We ran DFT (PBEsol) on orthorhombic Ag<sub>2</sub>GeO<sub>4</sub>Pb (Ama2, orthorhombic) and found that its volume is 14.8 Å³ per atom.

We ran r2SCAN+rVV10 on cubic ordered Ge<sub>2.5</sub>Si<sub>0.5</sub>N<sub>4</sub> (F-43m, cubic) and found that its theoretical bandgap is 2.31 eV.

When In4As3Sb (Cm) (+1% biaxial strain in the (001) plane) is calculated with DFT (LDA), the volume is 29.6 Å³ per atom.

We ran DFT (PBE) on monoclinic CHf<sub>2</sub>N<sub>2</sub>Zr (C2, monoclinic) (+1.2% (001) biaxial strain) and found that its DOS within ~0.4 eV of E<sub>F</sub> is 0.273 states/eV per atom, its E<sub>strained</sub> − E<sub>unstrained</sub> is 5.368 meV per atom and its direction-averaged in-plane stress σ<sub>ip</sub> (positive for tension) is 5.895 GPa.